DFT results

At the r²SCAN level, C2 Cs1 O6 Tl2 (space group P-1) shows an interband ε2 (0.5 eV) of 0.02, an interband ε2 (0.75 eV) of 0.72, an interband ε2 (1 eV) of 1.3, an interband ε2 (1.25 eV) of 1.7, an interband ε2 (1.5 eV) of 1.8 and an interband ε2 (2 eV) of 1.3.
According to r²SCAN, LaCuAs2 (space group P4/nmm) has a volume of 21 Å³ per atom.